Simulation summary

| Crystal | Symmetry | Case | Functional | Remark | Result |
|---|---|---|---|---|---|
| ZnBeSe2 | P-4m2 | - | HSE06 | - | calculated min. direct gap 3.57 eV; calculated band gap including spin-orbit coupling 3.40 eV |
| Ga2GeS (211) | I-42d, No. 122 | - | r2SCAN | - | surface energy γ 0.70 J/m2 |
| HfSr2S4 (201) | Pbam, No. 55 | - | r2SCAN | - | E_vac − E_VBM 4.84 eV |
| TaGe | Pnma | (001) surface | r2SCAN | - | vacuum work function 4.26 eV |
| Cu2MgSr2 (011) | Immm, No. 71 | - | r²SCAN+rVV10 | - | vacuum work function 2.44 eV |
| CdYCsSe3 | Cmcm, No. 63 | - | HSE06 | - | E_form -1.55 eV atom⁻¹ |
| aluminum arsenite (AlAsO3) | Pnma, No. 62 | - | rev-vdW-DF2 | - | ρ 5.01 g/cm3; decomposition energy ΔE_d (compound minus competing phases) 182 meV per atom |
| tetragonal silicon disulfide | - | - | G0W0@r²SCAN | - | calculated G₀W₀+SOC gap difference E_g(direct) − E_g(fundamental) 0.13 eV |
| MoBiO4 (102) | Cmcm, No. 63 | - | r2SCAN | - | vacuum work function 4.73 eV |
| ZnGdCsTe3 | Cmcm, No. 63 | - | r2SCAN | - | largest atomic magnetic moment 7.02 Bohr magnetons; magnetization 0.00 T; magnetic energy difference ΔE = E_other − E_FM (lowest-energy other order) -2 meV per magnetic atom |
| HgCu2SiTe3S | Cm, No. 8 | - | HSE06 | - | calculated min. direct gap 0.91 eV; calculated band gap including spin-orbit coupling 0.68 eV |
| AlGaCdTe4 (100) | I-4, No. 82 | - | r²SCAN+rVV10 | - | surface energy γ 0.51 J/m2 |
| NiMg5Nd (011) | Cmcm, No. 63 | no spin | r2SCAN | - | vacuum work function 3.22 eV |
| Lu2IrIn | Fm-3m | - | r2SCAN | - | shear modulus of elasticity 34 GPa; modulus of elasticity 93 GPa |
| Zn6Ag5La3 | Immm, No. 71 | - | r2SCAN | - | E_form -0.28 eV atom⁻¹ |
| β-NaFeO2-type cadmium germanium nitride | - | - | r²SCAN+rVV10 | - | E_form -0.17 eV atom⁻¹ |
| Ti5Sn | Cmmm | - | r2SCAN | - | bulk elastic modulus 112 GPa |
| PtLa2CaO6 (111) | P2_1/c, No. 14 | - | r²SCAN+rVV10 | - | surface energy γ 1.50 J/m2 |
| Sm2ZrS5 | Pnma | - | HSE06 | 4f levels left out | calculated min. direct gap 1.86 eV; calculated band gap including spin-orbit coupling 1.84 eV |
| VCa2O4 | P2_1/c, No. 14 | element: O | r²SCAN+U | - | surface oxygen vacancy formation energy 4.79 eV |
| OsLaGe3 (001) | I4mm, No. 107 | - | PBEsol | - | surface energy γ 1.36 J/m2 |
| PdGeSb | P21/c | - | r2SCAN | - | ρ 8.13 g/cm3; decomposition energy ΔE_d (compound minus competing phases) 34 meV per atom; atomisation energy per atom 3.79 eV atom⁻¹; N(E_F) 0.12 per eV per atom |
| Li4CoH5 | I4/m | - | r2SCAN | - | E_form -0.38 eV atom⁻¹ |
| Hf8Ti15TaO48 | Cm | - | HSE06 | - | calculated band-gap energy 0.85 eV |